Computed values

crystal & space group & case & method & remark & result \\
\hline
CuO & - & slab cut parallel to the (101) plane, about 8 Å thick, with Se for the outermost O & PBE+U & doubtful: the cells may be in different spin or electronic states, so their differences needn't come from the stated change & average DOS within approximately ±0.2 eV of the Fermi level 0.217 states/eV per atom; largest local spin magnetic moment μ$_{spin}$ 0.637 μ_B \\
fcc Ir(001) slab & Fm$\bar{3}$m, No. 225 & 13.4 Å film & PBE+rVV10L & - & average DOS within approximately ±0.2 eV of the Fermi level 1.085 states/eV per atom \\
tetragonal Ni$_2$YB$_2$C(100) slab & I4/mmm, No. 139 & 7.1 Å film & GGA-PBE & - & average DOS within approximately ±0.2 eV of the Fermi level 0.507 states/eV per atom \\
Co6MoSi6 & P6/mmm & (10-11) surface, 11.0 Å film & LDA & - & average DOS within approximately ±0.2 eV of the Fermi level 0.765 states/eV per atom \\
L11 CuPt(10$\bar{1}$0) slab & - & 6.3 Å film & r²SCAN & - & average DOS within approximately ±0.2 eV of the Fermi level 0.764 states/eV per atom \\
TiNbO4 & - & (100) film, about 10 Å thick ({110} on the underlying tetragonal axes), with Se for the outermost O & GGA-PBE & - & average DOS within approximately ±0.2 eV of the Fermi level 0.498 states/eV per atom; spin polarization around the Fermi energy 18.26 %; largest local spin magnetic moment μ$_{spin}$ 0.480 μ_B \\
monoclinic CoRuGeSi(100) slab & P2$_1$, No. 4 & 4.6 Å film & r²SCAN & - & average DOS within approximately ±0.2 eV of the Fermi level 0.662 states/eV per atom; spin polarization around the Fermi energy -13.55 %; largest local spin magnetic moment μ$_{spin}$ 1.221 μ_B \\
Ta$_2$C & - & slab cut parallel to the (10$\bar{1}$0) plane, about 8 Å thick, with Nb for the outermost Ta & GGA-PBEsol & - & average DOS within approximately ±0.2 eV of the Fermi level 0.759 states/eV per atom \\